First-principles data

Formula; Symmetry; Theory; Calculated band gap [eV]
HfAsI; Pmmn; DFT-HSE06; 0.5